Computed values

formula & symmetry & functional & V$_{zz}$ at the Nb nucleus [×10²¹ V/m²] & EFG asymmetry parameter η at the Nb site & Nb quadrupolar coupling magnitude [MHz] & highest Nb NQR frequency [MHz] \\
\hline
hexagonal Mg$_{14}$NbZn & P-6m2, No. 187 & r2SCAN & 0.52 & 0.27 & 4.03 & 0.668 \\